Computed values

At the HSE06 on r²SCAN geometries level, an O atom (bonded to 3 In and 1 Zn; 2.85 Å from the defect) at interstitial H (charge -1; as H on metal; nearest metals Zn at 1.6 Å, Zn at 1.8 Å, Ga at 2.8 Å, Ga at 3.0 Å and In at 3.1 Å) in amorphous InGaZnO4 cooled from the melt at 3 K/ps (remark: such values missed their lab check; a learned potential made the glass; usually not the lowest form at this charge) shows a C_Q(¹⁷O) of 1.85 MHz.